According to TASK, V_O + 2 H near the a-SiO2/a-InGaZnO4 interface (3.1 Å into the a-InGaZnO4 from interface 2) (remark: one site in one model; shallow levels aren't counted; the passivant doesn't stay bonded at the defect) has a stable charge with the Fermi level at the VBM of amorphous InGaZnO4 of 4 e and a stable charge with the Fermi level at the CBM of amorphous InGaZnO4 of 2 e.